r²SCAN+rVV10 gives P63/mmc V2AlC(0001) on Fm-3m Pd(111) a separation work of 5.43 J/m², a shortest interatomic distance across the interface of 2.30 Å and an interfacial contact potential of -0.408 eV.